Calculated properties

rhombohedral NaRb2TlBr6 (space group R-3, No. 148) by DFT-PBEsol (remark: without LO-TO splitting) → highest-frequency Γ mode without LO–TO splitting 161 1/cm
ZrW2N3 (space group Cm) by SevenNet-0 (machine-learned potential) (remark: doubtful: it relaxed to a cell whose proportions differ from the given one's by over 8%) → formation energy -0.62 eV/atom